ScMnNi2 (P4/mmm), (101) surface by DFT-r2SCAN -> surface energy 1.72 J/m²
LaWB4 (Pbam), (010) surface by DFT-PBEsol -> surface energy 2.26 J/m²
Al₂ZnSiN₄(1 1 0) (P-42m) by DFT-r2SCAN -> surface energy 2.29 J/m²
Sc₄Se₃S₂(3 1 -2) (C2/m) by r²SCAN+rVV10 -> surface energy 0.66 J/m²